Simulation summary

the reaction 1/3 [CuI]3(g) + BH3(g) → Cu(s) + BH2I(g) + 1/2 H2(g) by ωB97M(2) with measured sublimation enthalpies (remark: the same calculation in ωB97M-V missed its lab check) → reaction enthalpy at 298 K -0.09 eV
reaction Ir(CH2CHCHCH2)Cp(g) → Ir(s) + 9/2 C2H2(g) + H2(g) by ωB97M(2) with measured sublimation enthalpies (remark: the same calculation in ωB97M-V missed its lab check) → reaction enthalpy at 298 K 8.91 eV
reaction Mo(N(CH3)2)4(g) + 4 BH3(g) → Mo(s) + 4 BH2N(CH3)2(g) + 2 H2(g) by ωB97M(2) with measured sublimation enthalpies (remark: the same calculation in ωB97M-V missed its lab check) → reaction enthalpy at 298 K -8.55 eV